Calculated properties

crystal	case	functional	remark	transition-state electronic energy relative to the separated reactants (triplet path, step 1 of 2) [kJ/mol]	transition-state electronic energy relative to the separated reactants (triplet path, step 2 of 2) [kJ/mol]
gas-phase oxidative addition of SiH4 to Cu(acac) to form CuH(SiH3)(acac)	acac: acetylacetonate	PBE0-D3(BJ) on a saddle from the learned potential OrbMol-v2	not checked against measurements; DFT didn't confirm this saddle	195.1	239.3